1. free-OH-terminated a-SiO₂, reconstructed, then dosed with HCl at 2.8 nm⁻², recoil ejection of H from the surface, kick along the outward normal to the H atom and not to its ligands, which has 1 H-Cl bond to the surface or its ligands and lies 0.90 Å below the highest atom, 1.45 nm² cell at 0 K: r²SCAN molecular dynamics (remark: not checked against measurements; a learned potential made the glass) outward kinetic energy left to the H once it has escaped (estimated after a recoil of 4.935 eV) 0.09 eV, outward kinetic energy left to the H once it has escaped (estimated after a recoil of 6.825 eV) 2.08 eV
2. NH₂,H-passivated AlN(101̄0) (1 NH₂ per outermost Al, 1 H per outermost N), recoil ejection of H from the surface, outermost H atom with 1 H-N bond to the surface, recoil along the outward surface normal, 0.93 nm² cell, 0 K: r²SCAN molecular dynamics (remark: not checked against measurements) outward kinetic energy left to the H once it has escaped (estimated after a recoil of 5.518 eV) 0.18 eV, outward kinetic energy left to the H once it has escaped (estimated after a recoil of 7.279 eV) 2.06 eV